With r2SCAN + transition-state theory with r2SCAN vibrations, we obtain for Al3Li (Pm-3m, #221) (off-stoichiometric, +0.2 at.% Al) (remark: this method missed its lab check on diffusion in compounds; a lower path may exist) an activation energy for net-transport (not tracer) diffusion of Li at 300 °C of 1.96 eV, a log₁₀(D / cm² s⁻¹) for net Li transport at 100 °C (non-tracer) of -25.9, a log₁₀(D / cm² s⁻¹) for net Li transport at 300 °C (non-tracer) of -17.1, a log₁₀(D / cm² s⁻¹) for net Li transport at 400 °C (non-tracer) of -14.5, a D0 of Li for net transport (not tracer diffusion) of 1 cm²/s and an activation volume ΔV* of the net-transport diffusion coefficient of Li (not the tracer coefficient) of 1.04 atomic volumes.